Simulation summary

At the level of a mean-field microkinetic model on optB88-vdW//rev-vdW-DF2 (worse than guessing on published processes), rhodium thermal ALD on the Rh(111) surface by alternating RhH(PF3)4 and CH3OH pulses (doses: 10 Pa for 2 s then 100 Pa for 10 s, with 5 s purges) (remark: this model missed its lab check; self-limited growth, with solid C favoured; the precursor alone deposits more if its residues can form a compound; growth that counts as self-limited may still rise with the dose) shows a net growth per cycle (GPC) of Rh at 200 °C of 12 atoms/nm².